First-principles data

Cu2InBSe4 (#82) by Boltzmann equation in r2SCAN => relative coherence contribution to the lattice thermal conductivity at 300 K (BTE, r2SCAN) 4.15 %, κph anisotropy ratio (max/min, 300 K, r2SCAN-BTE) 1.03, minimum over directions of the lattice thermal conductivity κl at 300 K from r2SCAN Boltzmann transport 3.23 W/(m·K), mean ratio of phonon line width to phonon frequency at 300 K (DFT-BTE, r2SCAN) 3.09 %, directionally averaged lattice contribution to the thermal conductivity at 300 K (DFT, r2SCAN) 3.3 W/(m·K)